Compound & Symmetry & Theory & Calculated energy gap [eV] \\
\hline
monoclinic KTl$_{2}$Cl$_{4}$ & C2/m, no. 12 & HSE06 & 2.4 \\
orthorhombic USCl$_{9}$ & P2$_{1}$2$_{1}$2$_{1}$, no. 19 & r2SCAN+rVV10 & 1.7 \\
rhombohedral Be$_{2}$(BO$_{3}$)Cl & R$\bar{3}$c, no. 167 & HSE06 & 7.4 \\
monoclinic K$_{2}$PdF$_{8}$ & C2/m, no. 12 & HSE06 & 0.2 \\